{"compound": "bare Mo(110)", "system": "one impact of a neutral 50 eV Ar atom, incident at 55° from the normal, on a line that passes 1.28 Å from Mo at the top and 1.59 Å from Mo at the top, slab at 0 K", "method": "r2SCAN molecular dynamics", "remark": "one trajectory, not a mean", "kinetic energy of the atoms that stay (at the run's end, after 170 fs) [eV]": 4.35, "gain in potential energy (at the run's end, after 170 fs) [eV]": 2.90, "energy carried off by the damping that stands for the surrounding solid (at the run's end, after 170 fs) [eV]": 0.67}